First-principles data

LAK gives As1 Ce2 Cl2 I1 (space group P4mm, #99) (under uniaxial strain of +2% in the [001] direction) a magnetic moment per atom of 0.33 Bohr magnetons per atom.
HSE06+D3 gives C5H3IN2O2 (space group P1, #1) (under 4 GPa) a lattice constant a of 3.756 Å, a lattice parameter b of 6.002 Å, a lattice parameter c of 6.635 Å, a density of 2.955 g/cm^3, an average nearest-neighbor distance of 1.251 Å and a mean radius of the first coordination shell around the iodine site of 2.060 Å.
r2SCAN predicts that As1 In2 P1 (space group P3m1, #156) has an isotropic shear modulus μ (Hill approximation) of 31.21 GPa, a Hill Young's modulus EH of 80.25 GPa, an elastic constant C11 of 107.8 GPa, an elastic constant C12 of 45.35 GPa and an elastic constant C13 of 32.58 GPa.
r2SCAN gives Ga1 Mg4 Zn1 (space group P4/mmm, #123) (under uniaxial strain of +3% in the [100] direction) a lattice parameter c of 10.79 Å, a density of 3.271 g/cm^3, an average nearest-neighbor distance of 2.857 Å, a shortest bond length from Zn to its first coordination sphere of 2.841 Å, a distance from Zn to its farthest first-shell neighbor of 2.841 Å and an average transverse strain of -0.957 %.
SevenNet-l3i5 (machine-learned potential) predicts that Fe5 Mn1 Si2 (space group P-4m2, #115) has a bulk elastic modulus of 239 GPa.
r2SCAN predicts that Ca2CdPSb (space group Cmc21) (+1% uniaxial strain along [100], other dimensions held) has a calculated Eg of 1.14 eV.
r2SCAN+rVV10 predicts that Fe6 In2 Pb3 Sn1 (space group Imm2, #44) (remark: not the ground state) has a density of states N(E) averaged over approximately EF ± 0.4 eV of 0.544 states/eV per atom, a spin polarization ratio near the Fermi energy of -27.73 % and a maximum spin magnetic moment on a single atom of 2.698 Bohr magnetons.
r2SCAN gives Cl4 Cu1 Li3 (space group R3m, #160) a me* of 0.47 m0.
r2SCAN gives O8 S2 Sc1 Tl1 (space group P-3m1, #164) a volume per atom of 15.8 Å^3/atom.
HSE06 predicts that Hf1 O6 Ta1 V2 (space group R3, #146) (under 15 GPa) has a magnetic moment per atom of 0.10 Bohr magnetons per atom.
LAK predicts that Be1 Cu2 Ge1 S4 (space group I-4, #82) ((001)-plane biaxial strain: -1.5%) has a median optical excitation energy of 6.111 eV.
PBEsol+DMFT gives N1 Ni8 (space group Fm-3m, #225) (under uniaxial strain of +1% in the [001] direction) a calculated Eg of 0.00 eV.